Computed values

| formula | space group | functional | surface formation energy [J/m^2] |
|---|---|---|---|
| (211) Zr4BN surface | Imma | DFT (r2SCAN) | 2.0 |